Calculated properties

r2SCAN meta-GGA predicts that Zn2CdBeS4 (space group R3m) (+3% biaxial strain in the (0001) plane, other dimensions held) (remark: without LO-TO splitting) has a maximum zone-center phonon frequency (no LO-TO splitting) of 585 cm^-1.